Simulation summary

[hybrid DFT (HSE06)] Ba3Mo2O2(PO4)4 (space group P-1): computed lowest direct bandgap = 2.83 eV
[DFT (r2SCAN)] Sc3AsP2 (space group Pnma): Sc–P nearest-neighbor distance = 2.65 Å, Sc–As nearest-neighbor distance = 2.69 Å
[DFT (r2SCAN)] BaLa2BeO5 (space group P21/c): 11 component of the elastic stiffness tensor in Voigt notation = 241 GPa, 12 component of the elastic stiffness tensor in Voigt notation = 98.7 GPa, 13 component of the elastic stiffness tensor in Voigt notation = 96.8 GPa, 22 component of the elastic stiffness tensor in Voigt notation = 174 GPa, 23 component of the elastic stiffness tensor in Voigt notation = 61.8 GPa, 33 component of the elastic stiffness tensor in Voigt notation = 191 GPa
[DFT (r2SCAN)] Cr2RuSe4 (space group P-1): 45 component of the elastic stiffness tensor in Voigt notation = 2.2 GPa, 46 component of the elastic stiffness tensor in Voigt notation = -0.2 GPa, 56 component of the elastic stiffness tensor in Voigt notation = -0.8 GPa
[DFT (r2SCAN)] TiNi4Ga3 (space group P4/mmm): mean atoms-in-molecules (AIM) charge on Ti = 1.42 e, mean atoms-in-molecules (AIM) charge on Ni = -0.51 e, mean atoms-in-molecules (AIM) charge on Ga = 0.21 e
[DFT (r2SCAN)] NaCuSe2 (space group Pnnm): E_hull = 11 meV atom⁻¹, E_coh = 3.11 eV per atom, mass per unit volume = 4.49 g/cm³
[DFT (r2SCAN)] Eu3Sc2O7 (space group Cmc21): Sc–O nearest-neighbor distance = 2.06 Å, Eu–O nearest-neighbor distance = 2.30 Å
[r2SCAN+rVV10] CH5N5O (space group Fdd2): computed electronic band gap = 4.10 eV